Computed values

| formula | case | method | remark | log10 of the equilibrium fractional coverage by the intact molecule, ignoring reactions (250 °C) |
|---|---|---|---|---|
| amorphous SiO2 with 4.1 OH per nm² | (2,4-dimethylpentadienyl)(ethylcyclopentadienyl)ruthenium adsorbed on a full inhibitor layer of acetic acid (bound by AcOH + OH* → C2H3O2* + H2O; 3.4 per nm²), less one molecule per cell,, 1.45 nm² cell, gas at 10 Pa | transition-state theory on r2SCAN+rVV10 | not checked against measurements; one patch of a glass that a learned potential made; the slab has a lower form; with estimated vibrations | -8.4 |
| non-crystalline Si3N4 with 4.3 surface NH2 and 4.3 surface NH per square nanometer | dichlorobis(cyclopentadienyl)hafnium adsorbed on a full inhibitor layer of acetic acid (bound by AcOH + NH2* → C2H3O2* + NH3; 4.3 per nm²), less one molecule per cell,, surface cell area 1.16 nm², p = 10 Pa | transition-state theory on HSE06-D3(BJ)//r2SCAN+rVV10 | not checked against measurements; one patch of a glass that a learned potential made; the slab has a lower form; with estimated vibrations | -4.0 |
| bare Ru(0001) slab | (1,3-cyclohexadiene)(p-cymene)ruthenium adsorbed on a full inhibitor layer of bis(dimethylamino)dimethylsilane (bound by SiMe2(NMe2)2 → SiC6H17N2* + ½ H2; 1.9 per nm²), surface cell area 1.57 nm², p = 10 Pa | transition-state theory on rev-vdW-DF2//r2SCAN+rVV10 | not checked against measurements; with estimated vibrations | -9.8 |
| bare W(110) slab | Mo(CO)6 adsorbed on a full inhibitor layer of N,N-dimethylaniline (bound by PhNMe2 → C8H10N* + ½ H2; 2.0 per nm²), less one molecule per cell,, surface cell area 1.48 nm², p = 10 Pa | transition-state theory on optB88-vdW//r2SCAN+rVV10 | not checked against measurements; the adsorbed molecule has taken so much charge that it has all but reacted; with estimated vibrations | 0.0 |